Calculated properties

Formula, Symmetry, Method, Result
rhombohedral ordered Hf0.5Zr1.5ZnAl3, R3m, vdW-DF3-opt1, calculated bandgap energy 0.0 eV
Zr2TeSe, Pmc21, N12, average DOS within approximately ±0.4 eV of the Fermi level 0.471 states/eV per atom